Computed values

According to PBEsol, the band of the rock of CH3 bonded to Si (mixed with the antisymmetric Si-C stretch of CH3 bonded to Si; the 3rd highest in wavenumber of 3 such; 2 modes per cell) at the reacting site before the step O-SiMe3* + HfCl4 → O-HfCl3* + SiMe3Cl (earlier: SiMe3(NMe2) binds at O-H and loses NMe2 as HNMe2) on (101) surface of α-cristobalite SiO₂ with 4.9 Q³ silanols/nm² (A_cell = 1.6 nm²) (remark: not checked against measurements; less sure, as it couples to atoms that were held; rough, from few k-points) has an integrated IR absorption intensity per cell, summed over both in-plane polarisations of 33 km/mol.